DFT results

crystal & case & theory & remark & ¹⁷O quadrupolar coupling constant CQ [MHz] & atomic spin population (Voronoi partitioning) [electrons] \\
\hline
α-quartz SiO2 & C_i defect, charge +1, spin 1/2, about C1 symmetry, nucleus: O with 2 Si at 1.58 to 1.63 Å, 3.57 Å from the atom with the most spin & r²SCAN on HSE06 geometries & a lower, rearranged state exists & -4.98 & 0.028 \\